First-principles data

ScY2LaO6 (Cm), (010) slab, 3.7 Å slab / vdW-DF-C09 / ionization energy: 4.60 eV
Na2KP (Fm-3m), (110) slab, 12.7 Å slab / DFT-LDA / ionization energy: 2.65 eV
Fe2BaH6 (P6/mmm), (10-11) slab, 6.2 Å slab / r²SCAN / ionization energy: 3.38 eV
GaBNP (C2/m), 2D slab, 2-layer / HSE06+D3 (remark: doubtful: the k-points may have missed a band edge, or a crossing of bands) / ionization energy: 5.93 eV
InLi2RbCl6 (R-3), (11-20) slab, 9.6 Å slab / HSE / ionization energy: 8.28 eV
ordered Sn0.5Ge0.25Si0.25 (P2_1/m), (010) slab, 8.6 Å layer with hydrogen surface passivation / vdW-DF2 / ionization energy: 4.97 eV
MnCs2Br6, (111)-oriented film, with a thickness of about 12 Å, orientation given in the ordered crystal's own axes / N12-SX / ionization energy: 6.54 eV
RuVO3 (P-1), (010) slab, 4.2 Å slab / GGA-PBEsol / ionization energy: 5.23 eV
SrGe2As2, neutral vacant germanium site (Va_Ge) in a sheet, 35-atom supercell / HSEsol (remark: doubtful) / ionization energy: 5.15 eV
PtRbCsC2 (P3m1), (11-20) slab, 8.2 Å slab / HSE / ionization energy: 2.63 eV
ordered GeS0.25Se0.75, tellurium substitutional on selenium (Te_Se) (site 1 of 2) in a sheet, 16.7% Te doping / WC / ionization energy: 4.29 eV
HgCd2S2Se (Imm2), (010) slab, 6.3 Å slab / GGA-PBEsol / ionization energy: 5.55 eV